Calculated properties

crystal; space group; case; functional; remark; result
TiNiSi; P4/nmm, No. 129; -; LDA; -; heat of formation -0.84 eV per atom
InAl4BiSb4; Cm, No. 8; -; TPSSh; -; calculated min. direct gap 1.415 eV
Sr2Zn2In2GaPb3; C2, No. 5; -; PET-OMat-S (machine-learned potential); -; volume per atom 28.6 A^3/atom
Sc2FePd; P4/mmm, No. 123; -; optB88-vdW; -; heat of formation -0.62 eV per atom
LaHg3Al; I4mm, No. 107; -; PBEsol; without LO-TO splitting; maximum zone-center phonon frequency (no LO-TO splitting) 308 cm-1
Mg2Cd4S3Se3; P2/m, No. 10; -; EV93; doubtful; hole conductivity effective mass (directional harmonic mean) 0.399 mₑ
Li3TaO4; C2/m; +2% biaxial strain in the (001) plane; PBEsol; -; "average high-frequency dielectric constant 3.978; isotropically averaged refractive index n(λ → ∞) 1.994"
Yb2ScInO; P4/mmm; -; PBEsol+U; -; DOS near EF (about ±0.2 eV) 0.397 states/eV per atom
Sc2Cu3Zn; P-3m1, No. 164; -; HSE06; -; heat of formation -0.24 eV per atom
ZrTi2Co6Sn3; Immm; -; r2SCAN; -; heat of formation -0.39 eV per atom
TaW4; R-3m, No. 166; -; r2SCAN+SOC; -; DOS near EF (about ±0.2 eV) 0.352 states/eV per atom
HfMoS3Te; P3m1; +1.6% biaxial strain in the (0001) plane, other dimensions held; rVV10; without LO-TO splitting; maximum zone-center phonon frequency (no LO-TO splitting) 362 cm-1